Compound & System & Theory & Remark & Result \\
\hline
2H-WSe2 (P63/mmc) with Ta on 4.17% of the W sites (6.7×10²⁰ cm⁻³) & bulk layered crystal, periodic array of neutral dopants, at the undoped r2SCAN+rVV10 lattice, no spin-orbit coupling & r2SCAN on r2SCAN+rVV10 geometries & the same calculation in HSE06 missed its lab check & rigid-band c-axis hole optical mass of the dopant-free host at the same carrier concentration 1.19 m0; m$_{opt}$,⊥c of the pristine host under rigid-band hole doping to the same carrier concentration 0.754 m0 \\
Ge(110) surface with H termination & reaction SiH2Cl2(g) + H* → SiHCl2* + H2(g) (exchange with a surface group; the two bonds swap partners) at a surface Ge atom, lateral cell area of 1.36 nm² & transition-state theory on HSE06-D3(BJ)//r2SCAN+rVV10 & not checked against measurements & log10 r (r in s⁻¹ per free site), from the gas phase at 1 Torr and 300 °C -14.2; log10 r (r in s⁻¹ per free site), from the gas phase at 1 Torr and 400 °C -11.8; log10 r (r in s⁻¹ per free site), from the gas phase at 1 Torr and 500 °C -10.0; log10(k/s⁻¹) from the adsorbed state at 300 °C -6.0; log10(k/s⁻¹) from the adsorbed state at 400 °C -3.3; log10(k/s⁻¹) from the adsorbed state at 500 °C -1.3 \\